DFT results

Calculations on interstitial H near the SiO2/Al0.25Ga0.75N interfaces on both polar faces (amorphous SiO2 side of interface 2, 2.4 Å in, Al0.25Ga0.75N N face (000-1), bonds to 1 O when q = +1, to 1 Ga when q = -1) with r²SCAN (remark: one site in one model; its depth differs with its charge; the same calculation in HSE06 missed its lab check) yield a transition level above valence band of Al0.25Ga0.75N (+1/-1) of 2.61 eV.

With HISS, we obtain for an N vacancy near the Si3N4/polar-Al0.25Ga0.75N interfaces (interface 1 (Si3N4 against metal-polar (0001) Al0.25Ga0.75N), 1.4 Å into Al0.25Ga0.75N, bonded to 4 Ga) (remark: one site in one model; a metastable level in HSE06; the same calculation in HSE06 missed its lab check) a transition level above valence band of Al0.25Ga0.75N (+3/+2) of 1.18 eV and a transition level above valence band of Al0.25Ga0.75N (+2/+1) of 0.99 eV.

Calculations on V_N defect in the interface region of Al2O3 on Al0.25Ga0.75N(0001) (interface 2: N-polar Al0.25Ga0.75N(000-1) against Al2O3, site 3.5 Å into Al0.25Ga0.75N with 4 Ga neighbours) with TASK (remark: one site in one model; the same calculation in HSE06 missed its lab check) yield a transition level above valence band of Al0.25Ga0.75N (+1/-1) of 2.90 eV.